Simulation summary

LAK on r2SCAN geometries predicts that an O atom (bonded to 2 Ga and 2 Zn; 3.74 Å from the defect) at an O vacancy (charge 0; the missing O was bonded to 1 Ga and 3 Zn; nearest metals Ga at 1.5 Å, Zn at 1.6 Å, Zn at 2.7 Å, Zn at 2.8 Å and Zn at 3.1 Å) in amorphous Ga-Zn mixed oxide with a molar Ga-to-Zn ratio of 1:5 (remark: such values missed their lab check; a learned potential made the glass) has a ¹⁷O quadrupole coupling constant (C_Q) of 4.07 MHz.